Crystal  Symmetry  System  Method  Result
interstitial hydrogen impurity at the (011) twin plane of NiSi (MnP prototype)  -  1.51 solutes per nm² of boundary  r²SCAN  minimum H-Ni distance 1.66 Å; minimum H-Si distance 1.84 Å; net atomic charge of the H solute from Bader analysis -0.31 e; grain boundary expansion relative to the clean boundary, measured along the boundary normal 0.05 Å
orthorhombic dinickel silicide  Pnma, orthorhombic  H diffusing interstitially, at the highest-energy saddle point for 3D diffusion, H coordinated by 3 Ni and 1 Si  r²SCAN  minimum H-Ni distance 1.55 Å; minimum H-Si distance 1.71 Å; d(H–nearest ideal Ni site) 1.33 Å; H hop length 1.98 Å
NiAl (CsCl structure) Σ3 (111)[1-10] STGB containing interstitial H  -  3.52 solutes per nm² of boundary  r²SCAN  minimum H-Ni distance 1.59 Å; net atomic charge of the H solute from Bader analysis -0.56 e; grain boundary expansion relative to the clean boundary, measured along the boundary normal 0.09 Å